Computed values

r2SCAN+rVV10 run on CuMgTeSe3O10 (P1) finished: maximum magnetic moment on an individual atom = 0.65 Bohr magnetons, magnetization = 0.00 T, ferromagnetic stabilization energy relative to the lowest competing magnetic order = -3 meV per magnetic atom
r2SCAN+U run on WMo2O6 (I4/m, No. 87) finished: maximum magnetic moment on an individual atom = 1.69 Bohr magnetons, magnetization = 0.00 T, ferromagnetic stabilization energy relative to the lowest competing magnetic order = -33 meV per magnetic atom
r2SCAN+rVV10 run on Ho7FeI12 (R-3, No. 148) (remark: 4f moments left out; the magnetic order is undecided) finished: maximum magnetic moment on an individual atom = 0.52 Bohr magnetons, magnetization = 0.02 T, ferromagnetic stabilization energy relative to the lowest competing magnetic order = 0.0 meV per magnetic atom
r2SCAN run on Mo3Ge2N2 (Pbcm, No. 57) finished: maximum magnetic moment on an individual atom = 0.32 Bohr magnetons, magnetization = 0.03 T, magnitude of the spin polarisation P at the Fermi energy = 8 %, ferromagnetic stabilization energy relative to the lowest competing magnetic order = 468.8 meV per magnetic atom
r2SCAN run on Sc17RuTaMo2O36 (P1, No. 1) (remark: the magnetic order is undecided) finished: maximum magnetic moment on an individual atom = 1.16 Bohr magnetons, magnetization = 0.04 T
r2SCAN run on SrCaY2Sc4Ga2Si2S4 (P2_1/m, No. 11) (remark: the magnetic order is undecided) finished: maximum magnetic moment on an individual atom = 0.07 Bohr magnetons, magnetization = 0.01 T, magnitude of the spin polarisation P at the Fermi energy = 5 %, ferromagnetic stabilization energy relative to the lowest competing magnetic order = 1 meV per magnetic atom
r2SCAN run on Cs9Pd5C5 (R-3, No. 148) (remark: the magnetic order is undecided) finished: maximum magnetic moment on an individual atom = 0.02 Bohr magnetons, magnetization = 0.02 T, magnitude of the spin polarisation P at the Fermi energy = 100 %
r2SCAN run on Ti2Ir2Au2Al (I4/mmm, No. 139) (remark: the magnetic order is undecided) finished: maximum magnetic moment on an individual atom = 0.50 Bohr magnetons, magnetization = 0.00 T, magnitude of the spin polarisation P at the Fermi energy = 0.00 %, ferromagnetic stabilization energy relative to the lowest competing magnetic order = -1 meV per magnetic atom
r2SCAN+U run on Ba3CaLa2Fe6O16 (P4mm, No. 99) finished: maximum magnetic moment on an individual atom = 3.87 Bohr magnetons, magnetization = 0.00 T, ferromagnetic stabilization energy relative to the lowest competing magnetic order = -286 meV per magnetic atom
r2SCAN run on MnCo2Pt3 (Cmmm) finished: maximum magnetic moment on an individual atom = 3.92 Bohr magnetons, magnetization = 0.00 T, magnitude of the spin polarisation P at the Fermi energy = 0.00 %, ferromagnetic stabilization energy relative to the lowest competing magnetic order = -20 meV per magnetic atom
HSE06 run on ScCrO4 (I4_1/amd, No. 141) finished: maximum magnetic moment on an individual atom = 0.78 Bohr magnetons, magnetization = 0.17 T, ferromagnetic stabilization energy relative to the lowest competing magnetic order = 1 meV per magnetic atom
r2SCAN run on ThTiSi (I4/mmm, No. 139) finished: maximum magnetic moment on an individual atom = 0.99 Bohr magnetons, magnetization = 0.00 T, magnitude of the spin polarisation P at the Fermi energy = 0.00 %, ferromagnetic stabilization energy relative to the lowest competing magnetic order = -5 meV per magnetic atom